orthorhombic CeIrSi (space group Pnma) was studied in r²SCAN, where its ΔE vs. competing phases equals 23 meV atom⁻¹.